Computed values

| Formula | Space group | Case | Theory | Remark | Result |
|---|---|---|---|---|---|
| molecular O2 at an interstitial site in a-InGaZnO4 | - | void-adjacent site whose q = 0 configuration is triplet O2 with neither O metal-bound | DD-PBE0 | a learned potential made the glass; not checked against measurements, and a related check on crystals missed; one site in one model; includes a lasting rearrangement of the glass | (0/2-) level's depth below the conduction band minimum 1.02 eV; (0/-) level's depth below the conduction band minimum 1.40 eV |
| am-SiO2 with a surface OH concentration of 4.1 per nm² | - | O atom (in C2F3O2; bonded to C; accepting an H bond from O) of the adsorbed product of the step OH* + CF3COOH → O2CCF3* + H2O, adsorbed at an areal density of 0.69/nm² | HSE06 ΔSCF on r2SCAN+rVV10 geometries | not checked against measurements; one small patch, and a learned potential made the glass; the surface is metastable, as it has a lower form; the product may have lower forms | E_B(O 1s) − E_B(O 1s, O bonded to C in CF3COOH gas) -0.52 eV |
| 3C-SiC | - | Ni_Si defect, net spin moment: 2 μB for charge 0, 3 μB for charge -1 | HISS + one-dimensional multiphonon theory with HSE06 coupling | from an extrapolated curve; other routes probably dominate; such values missed their lab check badly, and real capture can be far faster | direct NMP hole capture cross section, 300 K, charge state -1 4.5e-17 cm² |
| CH4* → CH3* + H* on Al/Rh-terminated RhAl(110) | - | - | harmonic transition-state theory on rev-vdW-DF2 | this method missed its lab check on barriers | lg(k_fwd/s⁻¹) at 200 °C 3.4; lg(k_fwd/s⁻¹) at 300 °C 4.7; lg(k_fwd/s⁻¹) at 400 °C 5.6; log10 of the site-normalized backward rate constant in s⁻¹ at unit coverages, 300 °C 7.9; log10 of the reactive uptake coefficient per gas-surface collision at T = 300 °C -6.7 |
| a-In-Ga-O (cation ratio In:Ga = 1:2) | - | O atom (bonded to 2 In and 2 Ga; 3.38 Å from the defect) at an O vacancy (charge 0; the missing O was bonded to 1 In and 3 Ga; nearest metals In at 1.8 Å, Ga at 1.9 Å, Ga at 2.3 Å, Ga at 2.3 Å and Ga at 3.2 Å) | HSE06 on r2SCAN geometries | such values missed their lab check; a learned potential made the glass | ¹⁷O quadrupole coupling constant (C_Q) 3.85 MHz |
| La_Hf in the TiN(001)/a-HfO2/TiN(001) stack with 5.2 excess O per nm² | - | N = 8.6×10¹³ cm⁻², 2.9 Å from the electrode's outermost plane at interface 1, site with 1 N and 7 O bonds | LAK | one site in one model; includes a wider rearrangement of the stack; not checked against measurements | E^f(E_F = E_F,electrode) with μ_La from dhcp La and μ_Hf from hcp Hf -0.01 eV |
| phosphosilicate glass with one P to eight Si (modelled as Si32P4O74) | - | reaction P-O + HCl → P-Cl + H-O of one molecule with one P-O bond, at one 1.57 Å bond picked as typical, with the attacked P bonded to 4 O, and the leaving O to 1 P and 1 Si at an angle of 122° to the bond, with the molecule beside it, before it reacts | r2SCAN+rVV10 | the glass is a bond-switching model | Bader atomic charge Q of the attacked phosphorus centre 3.77 e; QTAIM charge of the leaving O atom -1.59 e; partial charge (Bader) on the molecule's Cl -0.35 e; net Bader charge on the transferring H 0.34 e |
| gas-phase reaction Ru(EtCp)(dmpd) + H2O → Ru(dmpd)(OH) + EtCpH | - | dmpd: 2,4-dimethylpentadienyl | transition-state theory on ωB97M(2)//PBE0-D3(BJ) | not checked against measurements; the saddle lies below the separated products; the barrier from the reactants' complex may be much higher | log10 of the effective first-order rate constant in s⁻¹ for 100 Pa of coreactant at 200 °C -18.6; log10 of the effective first-order rate constant in s⁻¹ for 100 Pa of coreactant at 300 °C -14.8; log10 of the effective first-order rate constant in s⁻¹ for 100 Pa of coreactant at 400 °C -12.3 |
| reaction of Ir(acac)3* with O* on Ir(111) to give Ir(CH3C(O)CC(CH3)O)(acac)2* and OH* | - | acac: acetylacetonate | rev-vdW-DF2 | the barrier may be far too high, as the path may not begin at the reactant's lowest pose | stretched C-H bond length in the TS geometry (bond breaking) 1.41 Å; H-O bond length in the transition state (forming bond) 1.22 Å; magnitude of the imaginary frequency at the transition state in the rigid-slab approximation 1264 cm^-1; net Bader charge on the adsorbate in the activated complex -0.74 e; ZPE correction to the forward barrier -0.12 eV |
| CuAl2 | I4/mcm | Ru dissolved, Δμ_i ≤ 0 and vacancy E_f ≥ 0 as the only bounds on the rich limits, no limits from other compounds | optB86b-vdW on r2SCAN geometries | the same calculation in r2SCAN missed its lab check; this route is in doubt | equilibrium activation energy Q for diffusion via Al vacancies in the Cu-rich limit, measured from its lowest-energy site 2.71 eV; equilibrium activation energy for diffusion by the Al vacancy mechanism, relative to its most stable site (Al-rich limit) 3.67 eV |
| the bcc Mo(110) / D513 Pd2Al3(11-20) junction | - | listed from the bottom up, matched at 11:2 surface cells, strained by up to 0.6%, each crystal's close-packed rows turned from the last one's by 8° | r2SCAN meta-GGA | this method missed its lab check; an idealized interface | interfacial work of adhesion, Pd2Al3 overlayer on Mo 3.26 J/m2 |
| GaN(0001), with OH on three in four of the top Ga atoms and H2O on the rest | - | reaction OH* + aniline → NHPh* + H2O, 1.05 nm² cell, gas at 10 Pa | transition-state theory on optB88-vdW//r2SCAN+rVV10 | r2SCAN+rVV10 missed its lab check on sticking probabilities; other bonds change too; the polar slab has an unscreened field; the slab has a lower form | Arrhenius activation energy E_a with the adsorbed state as initial state, T = 250 °C 1.17 eV; log10[k(250 °C)/s⁻¹] for the adsorbed precursor state reacting -1.2; log10 of the reverse rate constant in s⁻¹ at 250 °C 5.2; log10 of the reactive sticking coefficient at 250 °C -11.7 |